Simulation summary

With rev-vdW-DF2, we obtain for BH₃ adsorbed on the Ru(0001) surface with 2.5 preadsorbed acetylacetonate ligands per nm² (1.59 nm² cell, acac: acetylacetonate) a d(B_ads–Ru_surf), shortest of 2.15 Å, a d(H_ads–Ru_surf), shortest of 1.87 Å and a d_max(B-H) within the adsorbate of 1.30 Å.
Calculations on an F atom (no bond to the surface; accepting 3 H bonds from N) of reacted XeF2 (split into Xe (with no bond to the surface), F (with no bond to the surface) and F (on Al)) on AlN(0001), with NH2 on three in four of the top Al atoms and NH3 on the rest (coverage 1.00 per nm²) with r2SCAN+rVV10 (remark: the slab has an unscreened polarization field; other products may be lower) yield a shortest H···acceptor distance among hydrogen bonds accepted from N of 1.49 Å and a Δz above the uppermost heavy atom of the adsorbate-free surface of 1.8 Å.
With PBEsol on HSE06 geometries, we obtain for an O interstitial in monoclinic Ga₂O₃ (charge -1, spin 1/2, about Ci symmetry, nucleus: O with 3 Ga at 1.81 to 1.95 Å, 4.59 Å from the atom with the most spin, mean of 2 alike) (remark: this charge is never the stable one) an isotropic ¹⁷O HFCC of -10.6 MHz, a ¹⁷O anisotropic hfi parameter (A∥ − a)/2 of -2.63 MHz, a ¹⁷O quadrupole coupling constant of 6.38 MHz and a local spin population from Voronoi analysis of 0.016 electrons.
With r2SCAN on HSE06 geometries, we obtain for a complex of an interstitial C atom and Ga on a lattice site in diamond cubic Si (charge 0, spin 1/2, about C2v symmetry, nucleus: Si with 1 Ga at 2.32 Å and 3 Si at 2.33 to 2.34 Å, 3.51 Å from the atom with the most spin, mean of 2 alike) (remark: the isotropic part lacks core polarization) a Si-29 contact hyperfine constant of -42.8 MHz and an anisotropic ²⁹Si hyperfine constant b (A∥ = a + 2b) of -4.57 MHz.
With HISS, we obtain for low-density amorphous InGaZnO₄ (5.24 g/cm³) with one O atom replaced by Cl (site average, EF at the conduction-band edge, referenced to ½Cl₂ and ½O₂) (remark: a learned potential made the glass; not checked against measurements; some of its traps are shallow in r2SCAN, and may ionise in a larger cell) a formation energy in charge state -1 of 2.49 eV.
Calculations on the HCHO–MoSi₂(110) adsorption system (tetragonal substrate, molybdenum/silicon surface termination) with RPBE//rev-vdW-DF2 (remark: the same calculation in rev-vdW-DF2 missed its lab check on binding energies) yield a harmonic-oscillator adsorption free energy at 10 Pa, 200 °C of 0.26 eV, a harmonic-oscillator adsorption free energy at 10 Pa, 300 °C of 0.53 eV and a harmonic-oscillator adsorption free energy at 10 Pa, 400 °C of 0.79 eV.
With r2SCAN+rVV10//rev-vdW-DF2, we obtain for the reaction Ti(CH3)* + H* → Ti* + CH4* on Al-terminated γ-TiAl(110) (remark: this method puts whole depositions too far uphill; the energy of spin polarization is rev-vdW-DF2's; the slab's lower magnetic state isn't used) an energy of reaction with all species adsorbed separately of 0.73 eV.
Calculations on the gas-phase reaction In(OMe)3 + H2O → In(OH)(OMe)2 + MeOH with transition-state theory on CCSD(T)//PBE0-D3(BJ) (remark: not checked against measurements; the saddle lies below the separated products; the reactants first form a complex; the barrier from the reactants' complex may be much higher) yield a log10 of the pseudo-first-order rate constant in s⁻¹ at 100 Pa of co-reactant and 400 °C of 6.4.
Calculations on the reaction Ru(C6H6)(chd·H)* + H2 → RuH(C6H6)* + chd·H2 on amorphous SiO2 with 4.1 OH per nm², carrying the product of O-H* + Ru(C6H6)(chd) → O-Ru(C6H6)(chd·H)* (at a gas pressure of 10 Pa, in a 1.45 nm² simulation cell) with transition-state theory on HSE06-D3(BJ)//r2SCAN+rVV10 (remark: not checked against measurements; a lower path may exist; one patch of a glass that a learned potential made; the precursor's own reaction is doubtful; the reference surface relaxed to a lower form; the slab has a lower form) yield a log₁₀ of the net reaction rate per surface site (s⁻¹) at 150 °C, side reactions ignored of -9.0, a log₁₀ of the net reaction rate per surface site (s⁻¹) at 250 °C, side reactions ignored of -6.4, a log₁₀ of the net reaction rate per surface site (s⁻¹) at 350 °C, side reactions ignored of -4.6 and a log₁₀ of the net reaction rate per surface site (s⁻¹) at 450 °C, side reactions ignored of -3.3.
Calculations on a Zn atom (bonded to 4 O; 2.56 Å from the defect) at interstitial H (charge -1; as a hydroxyl; nearest metals In at 2.4 Å, Zn at 2.5 Å, Zn at 2.6 Å, Zn at 2.8 Å and Zn at 2.9 Å) in amorphous In-Zn mixed oxide with a molar In-to-Zn ratio of 1:3 with LAK on r2SCAN geometries (remark: such values missed their lab check; a learned potential made the glass; it may ionize in a larger cell; metals trap two of the electrons, and in HSE06 such forms are almost never as stable as charge +1; includes a lasting rearrangement of the glass) yield a nuclear quadrupole coupling constant C_Q of ⁶⁷Zn of 22.2 MHz.
Calculations on polar o-ZrO₂ with 6.25% of the cations replaced by Ge ((001) thin film, in-plane biaxial strain -2%, one Zr₃₀Ge₂O₆₄ quasirandom supercell, homogeneous ferroelectric switching along the Pbcm path in which O²⁻ penetrates the cation planes) with HSE06 on r2SCAN+rVV10 geometries yield a calculated band gap (at the transition state) of 5.26 eV.
Calculations on AlFI adsorbed on Al/Rh-terminated RhAl(110) with r2SCAN+rVV10//rev-vdW-DF2 (remark: the same calculation in rev-vdW-DF2 missed its lab check; a pose with a barely broken bond is lower; some starts fell apart, so it may be short-lived) yield a formation energy relative to Al(s), HF(g), HI(g) and H₂(g) of -4.46 eV.
With DFT (PBEsol), we obtain for oxygen vacancy in TiN(001)/m-HfO₂(010)/TiN(001) stack with 7.5 extra O atoms per nm² (2.1 Å from the outermost electrode layer at interface 2, site with 2 Hf + 1 Ti nearest neighbours, areal density 9.4×10¹³ cm⁻²) (remark: one site in one model; includes a wider rearrangement of the stack; not checked against measurements) a defect formation energy, EF set by the metal electrode, μ from the total energy of the O₂ molecule of 2.42 eV, a ΔE for O scavenging from this site into an inner N site of the electrode, displaced N towards or into the interface (negative if favourable) of 1.58 eV, an O scavenging energy, site to pre-existing electrode N vacancy (negative if favorable) of -2.36 eV and an energy change on moving this site's O atom to the closer interface (negative if energetically favorable) of 0.06 eV.
Calculations on the gas-phase DEA channel GaH(OH)₂ + e⁻ → GaH(OH) + OH⁻ with r2SCAN-D4//ωB97X-D3(BJ) (remark: not checked against measurements) yield a 0 K thermochemical threshold energy of 2.69 eV.
Calculations on anatase TiO2 with 1 Be for Ti and 1 O vacancy in 12 formula units (lowest arrangement found, stress-free, space group Cm) with HSE06 on r2SCAN+rVV10 geometries (remark: not checked against measurements) yield a calculated band gap of 4.17 eV.
With DFT (r2SCAN), we obtain for Mo (space group Im-3m) (in tension along [221], other stresses relaxed) a length of the most stretched Mo–Mo bond at 12.5% tensile strain of 3.067 Å, a length of the most stretched Mo–Mo bond at 15% tensile strain of 3.137 Å, a length of the most stretched Mo–Mo bond at 17.5% tensile strain of 3.205 Å and a length of the most stretched Mo–Mo bond at 20% tensile strain of 3.272 Å.